Q: What does r²SCAN+rVV10 give for the etch step SF4(g) → 2 F (each on 1 In) + SF2 (on 1 As) (SF4 breaking its S-F bond) on bare InAs(110) (1.57 nm² cell) (remark: the saddle may be that of another motion)?
A: The F-S separation at the saddle point (bond broken in the reaction) is 2.15 Å and the lower bound on the imaginary-mode wavenumber of the transition state is 75 1/cm.

Task: estimate the r²SCAN+rVV10 result for the etch step SF6(g) → 2 F (each on 1 Ni) + SF4 (on 1 Ni), where the SF4 is held only through its F, with no bond from its S to the surface (SF6 breaking its S-F bond) on bare NiO(100) (1.38 nm² cell) (remark: a structure isn't fully relaxed; no Hubbard U).
Answer: F-S separation at the saddle point (bond broken in the reaction) 1.81 Å and lower bound on the imaginary-mode wavenumber of the transition state 387 1/cm